DFT results

| Compound | Symmetry | Functional | Direct absorption at 589 nm [per μm] | Efficiency of an ideal solar cell 0.5 μm thick by direct absorption [%] |
|---|---|---|---|---|
| Sr6Si2NCl | Fm-3m | r2SCAN+rVV10 shifted to the HSE06 gap | 35 | 13.2 |
| TaMnCoGa | F-43m | r2SCAN shifted to the HSE06 gap | 17 | 24.4 |
| K2BiPuO6 | Fm-3m | r2SCAN shifted to the HSE06 gap | 0.00 | 15.4 |
| thallium copper indium fluoride Tl₂CuInF₆ | Fm-3m, No. 225 | r2SCAN shifted to the HSE06 gap | 0.00 | 12.6 |
| Am₂Ge₂O₇ | Fd-3m, No. 227 | r2SCAN shifted to the HSE06 gap | 2.4 | 20.9 |
| sodium gold hafnium telluride NaAu₃HfTe₄ | P-43m, No. 215 | r2SCAN+rVV10 shifted to the HSE06 gap | 5.3 | 23.3 |
| half-Heusler TbPdBi | - | r2SCAN+rVV10 shifted to the HSE06 gap | 43 | 5.5 |
| AgInCr4Se8 | F-43m | r2SCAN shifted to the HSE06 gap | 22 | 15.3 |
| strontium uranium oxide Sr₆UO₈ | Fm-3m, No. 225 | r2SCAN+U shifted to the HSE06 gap | 0.72 | 16.1 |
| Cs₂AsBrCl₆ | Fm-3m, No. 225 | r2SCAN+rVV10 shifted to the HSE06 gap | 56 | 12.0 |
| thallium copper rhodium fluoride Tl₂CuRhF₆ | Fm-3m, No. 225 | r2SCAN shifted to the HSE06 gap | 46 | 21.9 |
| francium potassium europium bromide Fr₂KEuBr₆ | Fm-3m, No. 225 | r2SCAN+rVV10 shifted to the HSE06 gap | 11 | 23.0 |